Simulation summary

rev-vdW-DF2 run on Mo(CH2CHCH2)Cp(CO)2 adsorbed on Mo(110) precovered with 1.7 CH2CHCH2 per nm², surface cell area 1.75 nm² (remark: this method missed its lab check on clean surfaces; an adsorbed state may be short-lived; it may split as it lands) finished: ΔΔE_ads vs. clean surface (positive = weaker binding) = 0.40 eV